Si(001) 2×1 surface without co-adsorbates, reaction In(CH3)2* → InCH3* + CH3* (decomposition of an adsorbed fragment; the group's CH3 moves to a surface Si atom that is three or more bonds from its site, and its In atom bonds to a surface Si atom that is two bonds from its site) at the two atoms of one dimer (Si-In(CH3)2 and Si-CH3), periodic surface cell, 2.36 nm² by r2SCAN+rVV10 (remark: the surface rearranged as it relaxed) → TS distance between the C and Si atoms that become bonded 2.71 angstrom, TS distance between the In and Si atoms that become bonded 3.97 angstrom, TS bond length of the In–C bond that is cleaved 2.28 angstrom, lower bound on the imaginary mode frequency at the first-order saddle point 105 cm⁻¹